Calculated properties

Task: estimate the r2SCAN result for sodium aurate (NaAuO2) (Cmcm, #63).
Answer: average QTAIM charge of Na 0.89 e, average QTAIM charge of Au 1.09 e and average QTAIM charge of O -0.99 e

Q: What does r2SCAN give for CaPt2Zn3 (Cmcm, #63)?
A: The average QTAIM charge of Ca is 1.44 e, the average QTAIM charge of Pt is -1.12 e and the average QTAIM charge of Zn is 0.27 e.

Task: estimate the r2SCAN+U result for MnPdRuO6 (C2/c, #15).
Answer: average QTAIM charge of Mn 1.91 e, average QTAIM charge of Pd 1.53 e, average QTAIM charge of Ru 2.11 e and average QTAIM charge of O -0.93 e

Task: estimate the r2SCAN result for CuAu4Ga2 (R-3m, #166).
Answer: average QTAIM charge of Cu 0.35 e, average QTAIM charge of Au -0.47 e and average QTAIM charge of Ga 0.77 e

Task: estimate the r2SCAN result for Sr5Ga2Al3Sn (P-6m2, #187).
Answer: average QTAIM charge of Sr 1.26 e, average QTAIM charge of Ga -1.77 e, average QTAIM charge of Al -0.12 e and average QTAIM charge of Sn -2.40 e

Task: estimate the r2SCAN result for ordered Rb1.5Na0.5SeO3 (P-3m1, #164).
Answer: average QTAIM charge of Rb 0.86 e, average QTAIM charge of Na 0.91 e, average QTAIM charge of Se 1.91 e and average QTAIM charge of O -1.22 e

Q: What does r2SCAN give for WAlSi (I4mm, #107)?
A: The average QTAIM charge of W is -1.17 e, the average QTAIM charge of Al is 1.86 e and the average QTAIM charge of Si is -0.69 e.

Task: estimate the r2SCAN result for KPtNpS3 (Cmcm, #63).
Answer: average QTAIM charge of K 0.84 e, average QTAIM charge of Pt -0.12 e, average QTAIM charge of Np 1.93 e and average QTAIM charge of S -0.88 e